First-principles data

Compound & Symmetry & System & Functional & Remark & Result \\
\hline
CdSnO$_{2}$ & I4mm & - & DFT-PBEsol & - & calculated VBM–CBM gap 0.6 eV \\
Li$_{2}$F & P$\bar{3}$m1 & - & LDA (VWN) & - & DOS within ~0.2 eV of E$_{F}$ 0.137 states/eV per atom \\
AuAlSSe & Pmn21 & - & WC & - & volume per atom 19 Å³/atom \\
Mg$_{2}$CdZnO$_{4}$ & P4/mmm & at 6 GPa & DFT-PBEsol & without LO-TO splitting & highest-frequency Γ mode without LO–TO splitting 597 cm⁻¹ \\
β-NaS & P63/mmc & - & DFT-PBE & doubtful & ε$_{∞}$ (isotropic average) 4.067; orientationally averaged refractive index in the long-wavelength limit 2.017 \\
14H-silicon carbide & - & +3% biaxial strain in the (0001) plane & DFT-PBE & doubtful & strain energy E$_{s}$ 30.46 meV per atom \\
InLiO & P4/mmm & -0.8% biaxial strain in the (110) plane & DFT (LDA) & - & volume per atom 13 Å³/atom \\
ZrCo2P12 & C2/c & - & DFT-PBE & - & largest atomic spin magnetic moment 0.000 μB \\